{"compound": "CaZrO3", "space_group": "Pnma", "system": "on the lattice of CrZrO3", "method": "DFT (r2SCAN)", "direction-averaged hole mass m_h (harmonic mean) [m₀]": 2.065}
{"compound": "Mo2SeTe3", "space_group": "P-6m2, hexagonal", "method": "DFT (LDA)", "direction-averaged hole mass m_h (harmonic mean) [m₀]": 1.416}